With r²SCAN, we obtain for TiTa2C3 (space group P-3m1) a bulk modulus of 310 GPa.

Calculations on NdMo6As2Te6 (space group R-3) with r²SCAN yield a bulk modulus of 67 GPa.